DFT (PBEsol) gives Co3Pt8 (C2/m, No. 12) (in the unit cell of Co3Ni8) a density of states within about 0.4 eV of the Fermi level of 1.004 states/eV per atom, a spin polarisation near the Fermi level of -5.60 % and a largest spin moment on one atom of 1.363 μB.

MACE-MPA-0 (machine-learned potential) predicts that Na2VS2F (C2/m, No. 12) ([010], [100] shear strain component = +3.38%) has an energy relative to the unstrained cell of 1.713 meV/atom and a shear stress of 0.968 GPa.

GAM predicts that Cs2InF5 (P4/mmm, No. 123) ((001) in-plane biaxial strain of +0.75%) has an energy relative to the unstrained cell of 0.089 meV/atom and a mean in-plane stress, positive in tension of 0.229 GPa.

HSE06 hybrid DFT gives aluminium tetraoxycarbide (Cmc2_1, No. 36) ([010], [100] shear strain component = +6.75%) a mean electron mass of 0.39 electron masses.